ordered Sc0.8Al0.2N (No. 71), (010) face, thickness t = 6.7 Å by r2SCAN -> calculated minimum direct energy gap 0.858 eV